| Crystal | Functional | Remark | Result |
|---|---|---|---|
| Y$_{2}$In contact to GaN (0001) | r2SCAN with HSE06 band edges | this method failed its lab check | n-type Schottky barrier 0.90 eV; p-type Schottky barrier 2.25 eV |
| F-43m ZnSe(110) on F-43m InP(110) | HSE06 hybrid DFT | - | valence-band edge of ZnSe above that of InP -0.51 eV |
| ZrRh$_{3}$ contact to BAs (001) | r2SCAN meta-GGA | - | areal energy density of the interface 0.40 J/m^2 |
| BaSnO3/LaAl0.5Lu0.5O3 on NdScO3(001) | a dielectric-dependent hybrid+SOC | this method failed a lab check: barrier for electrons | conduction-band edge of LaAl$_{0.5}$Lu$_{0.5}$O$_{3}$ above that of BaSnO$_{3}$ 3.625 eV |
| amorphous Dy0.8Si0.2O1.6 on GaN | dielectric-dependent PBE0 | a learned potential made the glass; 4f levels left out | computed gate dielectric bandgap 6.121 eV |
| IrTe$_{2}$/monolayer SnSe | r2SCAN+rVV10 with HSE06 band edges | this method failed a lab check: a barrier's change between two contacts, against spectra | n-type Schottky barrier 1.29 eV; p-type Schottky barrier 0.255 eV |
| AuGa contact to ZnO (10-10) | r2SCAN meta-GGA | - | areal energy density of the interface 0.77 J/m^2 |
| InAlAs (43.75% In)/In$_{0.625}$Ga$_{0.375}$As$_{0.8125}$P$_{0.1875}$ heterostructure, pseudomorphic on InP(110) | HSE06+SOC | - | conduction-band edge of In$_{0.625}$Ga$_{0.375}$As$_{0.8125}$P$_{0.1875}$ above that of In$_{0.4375}$Al$_{0.5625}$As -0.548 eV; valence-band edge of In$_{0.4375}$Al$_{0.5625}$As above that of In$_{0.625}$Ga$_{0.375}$As$_{0.8125}$P$_{0.1875}$ -0.215 eV; computed band gap E$_{g}$ of In$_{0.4375}$Al$_{0.5625}$As 1.497 eV; computed band gap E$_{g}$ of In$_{0.625}$Ga$_{0.375}$As$_{0.8125}$P$_{0.1875}$ 0.733 eV |